PBEsol predicts that Ni-site Ag (next to 4 Fe, 4 Mn and 4 Ni) in Fe3 Mn2 Ni7 [Fmmm, orthorhombic] (4.76% Ag substitution) has a density of states within about 0.4 eV of the Fermi energy of 1.070 states/eV per atom, a spin polarisation of the electronic states near the Fermi level of -10.31 %, a total magnetic moment per cell of 53.33 μ_B and a largest atomic spin magnetic moment of 2.834 μ_B.
PBE predicts that N2 Ti1 Zr1 [P4/mmm, tetragonal] has a density of states within about 0.4 eV of the Fermi energy of 0.424 states/eV per atom.
r2SCAN gives a neutral Sb vacancy (site 2 of 2) in In2Ga4P3Sb3 [Pmm2] (24-atom cell) a density of states within about 0.4 eV of the Fermi energy of 0.170 states/eV per atom.
r2SCAN gives Y-site Zr in tetragonal YC2 [I4/mmm, tetragonal] (1 of 8 replaced) a density of states within about 0.4 eV of the Fermi energy of 0.262 states/eV per atom.
LDA predicts that Co2 Ge3 Pd1 Ti3 [Amm2, orthorhombic] has a density of states within about 0.4 eV of the Fermi energy of 0.831 states/eV per atom and a largest atomic spin magnetic moment of 0.003 μ_B.
PBEsol predicts that Co-site Fe in Co3 Ni1 Si8 [Pm-3m, cubic] (1 of 6 replaced) has a density of states within about 0.4 eV of the Fermi energy of 0.312 states/eV per atom.
rSCAN gives Fe-site Co in marcasite FeTe2 (25% Co substitution) a density of states within about 0.4 eV of the Fermi energy of 0.540 states/eV per atom.
PBEsol predicts that the Ge2 Ni1 Pd1 (100) surface [Pmn2_1, orthorhombic] (7.1 Å thick film) has a density of states within about 0.4 eV of the Fermi energy of 0.487 states/eV per atom.
r2SCAN predicts that Co1 Fe4 Ni2 Pd1 [Amm2, orthorhombic] has a density of states within about 0.4 eV of the Fermi energy of 0.743 states/eV per atom, a spin polarisation of the electronic states near the Fermi level of -65.02 % and a largest atomic spin magnetic moment of 3.022 μ_B.
PW91 gives FeNiO2 [P4/mmm] (remark: doubtful) a density of states within about 0.4 eV of the Fermi energy of 0.863 states/eV per atom and a spin polarisation of the electronic states near the Fermi level of -77.89 %.
PBEsol gives C-site As in C1 Ge5 [P-62m, hexagonal] (25% As substitution) (remark: doubtful) a density of states within about 0.4 eV of the Fermi energy of 0.185 states/eV per atom.
optB86b-vdW gives WRuO4 [P-421m] a density of states within about 0.4 eV of the Fermi energy of 0.292 states/eV per atom.